Computed values

Within r2SCAN+U, Fe$_2$AsF$_3$ (I-4m2, No. 119) is found to have a ΔE$_f$ of -1.56 eV atom⁻¹. Within r2SCAN+U with independent particles and HSE06's gap, at long wavelengths, LiMnVO4 (Cmcm) (gap: HSE06, wavelength: 589, thickness: 500) is found to have a long-wavelength refractive index (IPA) of 2.09 and an IPA birefringence Δn(0) in the static limit of 0.071. Fe$_2$Co$_3$ (R-3m, No. 166) was studied in r²SCAN, where its mean atomic volume equals 11.3 Å³ per atom. Within GGA-PBE, CsBaTaTe$_4$ (P2$_1$/m, No. 11) is found to have a ΔE$_f$ of -0.95 eV atom⁻¹.